When an O atom (bonded to 1 In and 2 Ga; 2.44 Å from the defect) at interstitial H (charge -1; as a hydroxyl; nearest metals Ga at 2.4 Å, Zn at 2.6 Å, In at 2.9 Å, Zn at 3.0 Å and Zn at 3.0 Å) in a-In–Ga–Zn–O with cation ratio In:Ga:Zn = 1:3:2 is calculated with LAK on r²SCAN geometries (remark: such values missed their lab check; a learned potential made the glass; metals trap two of the electrons, and in HSE06 such forms are almost never as stable as charge +1; includes a lasting rearrangement of the glass), the C_Q (e²qQ/h) of ¹⁷O is 4.17 MHz.
We ran LAK on r²SCAN+rVV10 geometries on 2H-WSe2 (P63/mmc) with N on 2.08% of the Se sites (6.7×10²⁰ cm⁻³) (bulk layered crystal, periodic array of neutral dopants, at the undoped r2SCAN+rVV10 lattice, no spin-orbit coupling) (remark: not checked against measurements; its carriers are neither clearly free nor bound) and found that its total magnetic moment per dopant is 0.73 Bohr magnetons, its spin magnetic moment at the N site is 0.11 Bohr magnetons and its magnetization on the sites adjacent to N is 0.05 Bohr magnetons.
We ran PBE0-D3(BJ)//ωB97X-D3(BJ) on the gas-phase dissociative electron attachment e⁻ + GeH3(iBu) → GeH3⁻ + iBu (remark: not checked against measurements) and found that its 0 K thermochemical threshold energy is 1.52 eV.
We ran r²SCAN + a wind-force scattering model on the impurity-diffusion jump of one rhodium atom into a neighboring ruthenium vacancy in hexagonal ruthenium (P63/mmc) (d = 2.7 Å, Δ(x, y, z) = (1, 1, 0) in fractional coordinates) (remark: this method missed its lab check; the calculated sign isn't robust; its sign is often wrong in transition metals) and found that its electron-wind coefficient K = Z*_wind ρ for current along the jump (negative for a push along the electron flow) is 6 μΩ cm.
When an O atom (bonded to 1 Ga and 2 Zn; 3.24 Å from the defect) at an O vacancy (charge +2; the missing O was bonded to 1 In, 1 Ga and 1 Zn; nearest metals In at 2.4 Å, Zn at 2.5 Å, Ga at 3.0 Å, Ga at 3.4 Å and Zn at 3.8 Å) in low-density amorphous InGaZnO4 (4.75 g/cm³) is calculated with LAK on r²SCAN geometries (remark: such values missed their lab check; a learned potential made the glass; includes a lasting rearrangement of the glass), the C_Q (e²qQ/h) of ¹⁷O is 4.61 MHz.
When intact adsorbed hexafluoroacetylacetone (enol) on bare, unpassivated (110) RuAl (at a coverage of 1.00/nm²) is calculated with r²SCAN on r²SCAN+rVV10 geometries, the surface work function in the presence of the adsorbate is 4.86 eV.
We ran CCSD(T)//ωB97X-D3(BJ) on the reaction CoF3(g) → CoF2(g) + F(g) (remark: not checked against measurements) and found that its bond dissociation energy at 0 K is 3.12 eV.
When a B substitutional on Ga (B_Ga) in gallium phosphide (1 × 10²⁰ neutral defects per cubic centimeter) is calculated with HSE06 (partly with r²SCAN force constants) + T-matrix and Boltzmann transport (remark: the same calculation in r2SCAN missed its lab check), the kL (T = 300 K, boundary scattering length 20 nm) is 6.71 W/m·K, the kL (T = 300 K, boundary scattering length 100 nm) is 15.7 W/m·K and the kL (T = 300 K, boundary scattering length 1000 nm) is 36.2 W/m·K.
When an O vacancy holding one H (charge 0; as H on metal; the missing O was bonded to 2 Ga and 1 Zn; nearest metals Zn at 2.1 Å, In at 2.1 Å, In at 2.5 Å, Ga at 3.2 Å and Ga at 3.6 Å) in a-In–Ga–Zn–O with cation ratio In:Ga:Zn = 2:3:1 is calculated with HSE06 hybrid DFT (remark: not checked against measurements; a learned potential made the glass), the energy relative to the average of the two neighboring charge states (positive if this form is never stable) is 0.81 eV.
When monoclinic (P21/c) Hf0.5Zr0.5O2 with Ho on 6.25% of the cation sites and compensating vacancies on 1.56% of the O sites (stress-free, one quasi-random Hf15Zr15Ho2O63 cell) is calculated with DFT (PBEsol) (remark: not checked against measurements), the minimum pseudocubic lattice parameter is 5.146 angstrom, the bpc (apc ≤ bpc ≤ cpc) is 5.199 angstrom and the longest pseudocubic lattice constant is 5.308 angstrom.
When antipolar orthorhombic (Pbca) Hf0.5Zr0.5O2 with Ca on 6.25% of the cation sites and compensating vacancies on 3.12% of the O sites (stress-free, one quasi-random Hf15Zr15Ca2O62 cell) is calculated with DFT-LDA (remark: not checked against measurements), the computed band gap Eg (counting any defect levels) is 3.7 eV.
We ran LAK on r²SCAN geometries on a Zn atom (bonded to 4 O; to 5 O without the defect; 2.89 Å from the defect) at an O vacancy (charge 0; the missing O was bonded to 2 In and 1 Zn; nearest metals In at 1.6 Å, In at 2.3 Å, Ga at 2.8 Å, Zn at 2.9 Å and Ga at 3.4 Å) in amorphous In-Ga-Zn oxide (In:Ga:Zn = 3:2:1) (remark: such values missed their lab check; a learned potential made the glass) and found that its ⁶⁷Zn C_Q is 43.4 MHz.
We ran harmonic transition-state theory on optB88-vdW//rev-vdW-DF2 on the reaction CN* → C* + N* on Si-terminated hexagonal MoSi2(10-11) (remark: the same calculation in rev-vdW-DF2 missed its lab check on barriers; the surface itself rearranges; a much lower path may exist) and found that its lg(k_fwd/s⁻¹) at 200 °C is -8.6, its lg(k_fwd/s⁻¹) at 300 °C is -4.9 and its lg(k_fwd/s⁻¹) at 400 °C is -2.3.
When the gas-phase dissociation ZrEtCl2 → ZrCl2 + C2H5 is calculated with B2GP-PLYP-D3(BJ)//ωB97X-D3(BJ) (remark: not checked against measurements), the bond dissociation energy at 0 K is 2.98 eV.
When a Cr substitutional on Si (Cr_Si) in 4H-silicon carbide (4H polytype, charge 0, spin 1, on the quasi-cubic site of Si, about C3v symmetry, nucleus: Cr with 4 C at 1.94 to 1.97 Å, part of the defect and with the most spin) is calculated with r²SCAN on HSE06 geometries (remark: transition-metal guests' couplings missed their lab check; the orbital term is left out, and may be large; in a test radical the isotropic part was over 25% off the all-electron value), the ⁵³Cr isotropic hyperfine parameter a is 7.73 MHz and the axial part (A∥ − A_iso)/2 of the ⁵³Cr hyperfine tensor is -1.19 MHz.
We ran ωB97M-V/SMD//B3LYP-D4 with no outer waters and a literature proton hydration energy on the ionization of [Si(C3H3O4)(OH)3] in water to its conjugate base [Si(C3H2O4)(OH)3]⁻ and H⁺ (ligand, in any protonation state: malonate) (remark: this method missed its lab check; the method's mean absolute error on like measurements is 4.1 log units) and found that its ionisation constant pKa at 25 °C is 1.7 and its ΔG°_rxn(25 °C) is 9.9 kJ/mol.
We ran r²SCAN+rVV10 on the reaction OH* + EtSH → SEt* + H2O (surface group's replacement) on hydroxylated MgO(111), with 13.1 bridging OH per nm² (0.91 nm² cell) (remark: not checked against measurements) and found that its adsorption energy of the reactant before it reacts (negative values mean binding) is -0.43 eV.
We ran B3LYP-D4/C-PCM on the aqueous cleavage of the Ge-Ge bond of Ge(GeH3)(OH)2-GeH3 (a cluster model of germanium) by water (helped by ethylenediamine) (3 further explicit waters, etchant at 1 mol/L, associative path) (remark: this method missed its lab check; ωB97M-V's barriers for Ge and SiGe are far above those from measured etch rates) and found that its Gibbs free energy increase at 25 °C between the two points that define the ωB97M-V barrier is 83.0 kJ/mol.
We ran scalar-relativistic ωB97M-V on an isolated pair of neutral Rh and Re atoms (lowest electronic state found, spin-unrestricted) (remark: unlike r2SCAN's) and found that its Nα − Nβ at R = 1.8 Å is 2.
When the Σ51 (117)[1-10] symmetric tilt grain boundary in diamond-cubic Ge is calculated with r2SCAN meta-GGA (remark: not checked against measurements), the energy per unit area to cleave the defect-free crystal along the boundary planes is 2.77 J/m2.
When the ligand transfer O* + NbF5 → O-NbF4* + F*, which hands F to a top Ti atom (originally bonded to 5 O) on bare rutile TiO2(110) (1.15 nm² cell) is calculated with r²SCAN+rVV10 (remark: not checked against measurements; a higher saddle may lie on the way; sensitive to the slab's thickness), the reaction barrier with respect to the adsorbed reactant is 0.04 eV, the transition-state energy relative to the separated reactants is -2.04 eV, the backward reaction barrier is 0.08 eV and the overall barrier height, max(Ej − Ei) for state j after state i is 0.04 eV.
When the gas-phase EI fragmentation pathway Mo(OH)3 + e⁻ → [Mo(OH)2]⁺ + OH + 2e⁻ is calculated with ωB97M-V//ωB97X-D3(BJ) (remark: not checked against measurements), the 0 K thermochemical threshold energy is 11.51 eV.
We ran HSE06 on r²SCAN geometries on monoclinic Ga2O3 (β phase, C2/m) with a substitutional Hf density of 9.5×10²⁰/cm³ (2.5% of the Ga lattice sites) (uncharged dopants in a regular array, each next to 6 oxygen atoms, r2SCAN lattice as before doping, SOC ignored) (remark: this method missed its lab check) and found that its Burstein–Moss shift of the undoped host at the same electron concentration in the rigid-band approximation is 1.058 eV, its optical effective mass of the undoped host in the rigid-band approximation at the same electron concentration is 0.413 m_0 and its unscreened intraband plasma energy ħω_p of the dopant-free host with the Fermi level rigidly shifted to the same electron density is 1.78 eV.
When oxygen vacancy in amorphous indium–gallium–zinc oxide (In:Ga:Zn atomic ratio 3:1:2) (EF − E_CBM = 0, Δμ = 0 with respect to ½O2) is calculated with HISS (remark: a learned potential made the glass; not checked against measurements; some of its traps are shallow in r2SCAN, and may ionise in a larger cell), the standard deviation of the formation energy over sites, charge state 0 is 0.44 eV.